Calculated properties

WHfVO6 (space group P312) was studied in r²SCAN (remark: not the ground state), where its lowest Γ-point phonon frequency excluding acoustic modes (imaginary reported as negative) equals 105.9 cm^-1. SbInSe2Te (space group Cm) (on the lattice of SbGaSe2Te) was studied in r2SCAN+D3(BJ), where its lowest Γ-point phonon frequency excluding acoustic modes (imaginary reported as negative) equals 39.34 cm^-1.